First-principles data

Sr$_2$AgAuCu$_2$Si$_4$ in C222, #21; HSE06; polycrystalline longitudinal sound velocity: 4.893 km s⁻¹; speed of sound (shear waves, polycrystal): 2.825 km s⁻¹; elastic Debye temperature θ$_D$: 351.0 K
TaNb$_3$Ru$_6$ in Amm2, #38; PBEsol; polycrystalline longitudinal sound velocity: 5.455 km s⁻¹; speed of sound (shear waves, polycrystal): 2.477 km s⁻¹; elastic Debye temperature θ$_D$: 334.7 K
Al$_2$InGa$_2$As$_5$ in Cm, #8; PET-OMAD-S (machine-learned potential); polycrystalline longitudinal sound velocity: 4.712 km s⁻¹; speed of sound (shear waves, polycrystal): 2.627 km s⁻¹; elastic Debye temperature θ$_D$: 302.7 K
Mg3MoW2Rh6 in Cmmm; PBEsol; polycrystalline longitudinal sound velocity: 5.336 km s⁻¹; speed of sound (shear waves, polycrystal): 3.031 km s⁻¹; elastic Debye temperature θ$_D$: 410.4 K
La$_2$Cu$_3$Si in Pmm2, #25; PBEsol; polycrystalline longitudinal sound velocity: 4.052 km s⁻¹; speed of sound (shear waves, polycrystal): 1.832 km s⁻¹; elastic Debye temperature θ$_D$: 224.9 K
Sn$_2$GeSi in Cm, #8; PBEsol; polycrystalline longitudinal sound velocity: 3.962 km s⁻¹; speed of sound (shear waves, polycrystal): 2.109 km s⁻¹; elastic Debye temperature θ$_D$: 250.7 K
BaSrAg4S4 in C2/m; HSE12; polycrystalline longitudinal sound velocity: 4.006 km s⁻¹; speed of sound (shear waves, polycrystal): 2.138 km s⁻¹; elastic Debye temperature θ$_D$: 248.8 K
Na2VI3F in Immm; PBEsol; polycrystalline longitudinal sound velocity: 3.168 km s⁻¹; speed of sound (shear waves, polycrystal): 1.566 km s⁻¹; elastic Debye temperature θ$_D$: 173.5 K
Nb$_2$NiRh$_3$Al$_6$ in I4mm, #107; PBEsol; polycrystalline longitudinal sound velocity: 6.480 km s⁻¹; speed of sound (shear waves, polycrystal): 3.509 km s⁻¹; elastic Debye temperature θ$_D$: 483.6 K
ZrCu$_2$SiGe in Cmcm, #63; HSE06; polycrystalline longitudinal sound velocity: 5.487 km s⁻¹; speed of sound (shear waves, polycrystal): 2.817 km s⁻¹; elastic Debye temperature θ$_D$: 381.6 K
VCo$_3$Te$_4$ in P$\bar{4}$3m, #215; LDA; polycrystalline longitudinal sound velocity: 3.427 km s⁻¹; speed of sound (shear waves, polycrystal): 1.662 km s⁻¹; elastic Debye temperature θ$_D$: 200.9 K
HfSi$_7$ in Fm$\bar{3}$m, #225; PET-OMat-S (machine-learned potential); polycrystalline longitudinal sound velocity: 4.891 km s⁻¹; speed of sound (shear waves, polycrystal): 1.922 km s⁻¹; elastic Debye temperature θ$_D$: 262.0 K
VMo in Fd-3m; PET-OMAD-S (machine-learned potential); polycrystalline longitudinal sound velocity: 5.804 km s⁻¹; speed of sound (shear waves, polycrystal): 2.564 km s⁻¹; elastic Debye temperature θ$_D$: 356.7 K
Ca$_3$GeO$_5$ in P$\bar{4}$3m, #215; rigid-ion Morse (force field); polycrystalline longitudinal sound velocity: 5.990 km s⁻¹; speed of sound (shear waves, polycrystal): 2.521 km s⁻¹; elastic Debye temperature θ$_D$: 345.4 K
Eu2HfZrP4 in P2/m; r²SCAN (remark: not the ground state); polycrystalline longitudinal sound velocity: 5.070 km s⁻¹; speed of sound (shear waves, polycrystal): 3.062 km s⁻¹; elastic Debye temperature θ$_D$: 362.3 K
CoNi$_3$Cu$_2$ in P2/m, #10; PBEsol; polycrystalline longitudinal sound velocity: 5.895 km s⁻¹; speed of sound (shear waves, polycrystal): 3.063 km s⁻¹; elastic Debye temperature θ$_D$: 463.6 K